Simulation summary

GdTiO3 (space group Pnma), O migration by the interstitial mechanism, charge: -2, path: the easiest by HSE06 on a learned potential's paths -> migration barrier 0.39 eV
gallium(III) nitride, Pt_i migration, neutral charge state by CCSD(T) embedded in RPA+ (remark: this method missed its lab check) -> migration barrier (within the (0 0 1) plane) 1.12 eV
4H-silicon carbide, F_i migration, 1- charge state by RPA+ on HSE06's orbitals (remark: this method missed its lab check) -> migration barrier (within the (0 0 1) plane) 2.69 eV
gallium(III) arsenide, Hf_i migration, 1+ charge state, unpaired electrons: 3 by RPA+ on r²SCAN's orbitals (remark: The search reached its limit of time before it had tried every likely hop, so a lower path is likelier than usual; If the spin changes on the way, to 1 unpaired electrons, the barrier in r2SCAN could be as low as 0.88 eV) -> migration barrier (in all three dimensions) 1.82 eV
rhombohedral lithium tantalate, Br_i migration, 1- charge state by r2SCAN (remark: In r2SCAN another form that isn't compact lies up to 0.5 eV below the one that the barrier counts from; The lowest form's or the saddle's largest moves, in the smaller cell and then in HSE06, add up to over 0.8 Å, so HSE06's value is less sure) -> migration barrier (in all three dimensions) 1.25 eV
garnet Y3Al5O12, Na_i migration, 1+ charge state by r2SCAN -> migration barrier (along [1 -1 1]) 0.43 eV, upper bound on the migration barrier (in all three dimensions) 0.72 eV
diamond-cubic carbon, B_i migration, 1+ charge state by CCSD(T) embedded in RPA+ (remark: In earlier runs, with the minimum in another orientation, r2SCAN's value in the smaller cell differed from the larger cell's by 0.24 eV) -> migration barrier (in all three dimensions) 0.58 eV
gallium(III) phosphide, Ge_i migration, neutral charge state by CCSD(T) embedded in RPA+ (remark: The region's orbitals weren't clearly set apart from the rest in both structures, so the two regions may not be alike) -> migration barrier (in all three dimensions) 0.90 eV
HfSiO4, S migration by the vacancy mechanism, zircon-type, on O's site, paired with a vacancy of O, charge +2 by RPA+ on r²SCAN's orbitals (remark: this method missed its lab check) -> migration barrier (in all three dimensions) 2.52 eV
rock salt lithium chloride, Cl diffusion via vacancies, 1+ charge state by r2SCAN -> migration barrier (one hop, over the shortest distance, 3.61 Å) 0.77 eV
wurtzite beryllia, S_i migration, 2+ charge state by r2SCAN -> migration barrier (along [1 1 0]) 0.72 eV, upper bound on the migration barrier (within the (0 0 1) plane) 0.82 eV, upper bound on the migration barrier (in all three dimensions) 1.35 eV
Zn2TeSe (space group P-4m2), Zn migration by the interstitial mechanism, charge: 2, path: the easiest by HSE06 on a learned potential's paths -> migration barrier 0.25 eV
tetragonal strontium titanium oxide, Hf_i migration, 4+ charge state by r2SCAN -> migration barrier (in all three dimensions) 3.03 eV
zinc blende boron arsenide, Co_i migration, 1+ charge state, unpaired electrons: 2 by HSE06 (remark: this method missed its lab check) -> migration barrier (in all three dimensions) 2.00 eV
rutile stannic oxide, Ga_i migration, 3+ charge state by r2SCAN -> migration barrier (along [0 0 1]) 0.14 eV, upper bound on the migration barrier (in all three dimensions) 2.01 eV
hexagonal lanthanum(III) oxide, N_i migration, 3+ charge state by r2SCAN (remark: this method missed its lab check) -> migration barrier (within the (0 0 1) plane) 0.56 eV
ordered zinc blende Si0.5Ge0.5, P_i migration, 1+ charge state by r2SCAN -> migration barrier (in all three dimensions) 0.45 eV
orthorhombic disilicon dinitride oxide, Al_i migration, 3+ charge state by CCSD(T) embedded in RPA+ (remark: this method missed its lab check) -> migration barrier (along [0 0 1]) 0.81 eV
fluorite-type calcium fluoride, diffusion of Ca-site Al via Ca vacancies, 1- charge state by RPA+ on HSE06's orbitals (remark: this method missed its lab check) -> migration barrier (in all three dimensions) 1.66 eV
β-gallia, Ta_i migration, 3+ charge state by RPA+ on r²SCAN's orbitals (remark: In r2SCAN a form with the displaced host atom further from the guest, or the host further rearranged, lies up to 0.5 eV below the lowest compact form; this method missed its lab check) -> migration barrier (along [0 0 1]) 1.38 eV
magnesia, H_i migration, 1+ charge state by HSE06 -> migration barrier (in all three dimensions) 0.36 eV
bixbyite scandium(III) oxide, Hf_i migration, 4+ charge state by r2SCAN (remark: In r2SCAN another form that isn't compact lies up to 0.1 eV below the one that the barrier counts from) -> migration barrier (in all three dimensions) 2.87 eV
bixbyite yttrium(III) oxide, diffusion of Y-site Al via Y vacancies, 3- charge state by r2SCAN (remark: this method missed its lab check) -> migration barrier (in all three dimensions) 2.20 eV
α-quartz germanium oxide, diffusion of O-site F via O vacancies, 3+ charge state by RPA+ on HSE06's orbitals (remark: The guest and the vacancy have formal charges of one sign, so they may repel, and be kept together only by the definition; In r2SCAN a form with the empty site further from the guest, or the host further rearranged, lies up to 0.2 eV below the lowest compact form; this method missed its lab check) -> migration barrier (along [0 0 1]) 2.42 eV